Calculated properties

Task: estimate the DFT-r2SCAN result for LaZn2Ga2 (I4/mmm).
Answer: small-sphere absorption in water over the 400–700 nm range 13 μm²/μm³ and small-sphere absorption in water over the 700–1350 nm range 5.2 μm²/μm³

Q: What does DFT-r2SCAN give for BeF4LiRb (P6_3, No. 173)?
A: The splitting of the top two valence bands is 0.00 eV.

Task: estimate the DFT-r2SCAN result for Ag3Ca2La (P4/mmm, No. 123).
Answer: ρ × λ (worst axis) 16.6 ×10⁻¹⁶ Ω m²

Task: estimate the r2SCAN shifted to the HSE06 gap result for HfLi2S3 (C2/c, No. 15).
Answer: long-wavelength refractive index 2.56, high-frequency dielectric constant ε∞ 6.53, optical constant n at 589 nm 2.76, birefringence Δn at long wavelengths 0.128, optical anisotropy Δn (589 nm) 0.185 and direct optical absorption onset E_onset at 1 μm⁻¹ 2.90 eV

Task: estimate the DFT-HSE06 result for FeMnO8P2 (Pmc2_1, No. 26).
Answer: theoretical Eg (direct) 2.88 eV

Q: What does DFT-r2SCAN give for Ag3Ga9Sr (C2/m, No. 12)?
A: The small-sphere absorption in water over the 400–700 nm range is 8.5 μm²/μm³ and the small-sphere absorption in water over the 700–1350 nm range is 2.1 μm²/μm³.

Task: estimate the DFT-r2SCAN result for Np3PS2 (Immm).
Answer: energy above the convex hull 0.0 meV/atom, cohesive energy of the solid 5.65 eV atom⁻¹ and formation energy per atom including spin-orbit coupling -1.844 eV atom⁻¹

Task: estimate the r2SCAN+rVV10 result for Cl4PRb (C2/m, No. 12).
Answer: in-plane electron effective mass 1.7 m0, electron density-of-states effective mass 3.1 m0, 300 K effective density of conduction-band states NC 1.4e+20 per cm³, splitting between the lowest and second-lowest conduction bands 0.08 eV, effective hole mass 2.7 m0 and hole effective mass parallel to the layers 1.8 m0